HSE06+D3(BJ) gives indium-site zinc (ZnIn) in F6InPt [C2/m, No. 12] (1 in 4) (remark: doubtful: the cell isn't fully relaxed) a density of electronic states g(E) within roughly 0.4 eV on either side of the Fermi level of 0.171 states/eV per atom.